Calculated properties

| Crystal | Space group | Theory | Remark | Energy of mixing from Y2Si3N4O3 and Sc2Si3N4O3 in the P-421m structure [meV/atom] |
|---|---|---|---|---|
| Y3ScSi6N8O6 | Cm | r2SCAN meta-GGA | doubtful: it includes the strain energy of another functional's geometry | 1.366 |